Simulation summary

Formula & Theory & Remark & log10(compensating charge concentration [cm^-3]) \\
\hline
ZnTe containing 10^16.9 Li atoms/cm³, grown at 520 °C and anion richness 1 (0 = anion-poor, 1 = anion-rich) & VASP (PBEsol) & an upper limit & 12 \\
CdTe with 20% ZnTe, doped with 10^17.4 cm⁻³ As, grown at 520 °C with anion share 0.2 & our DFT code (r2SCAN) & an upper limit & 12 \\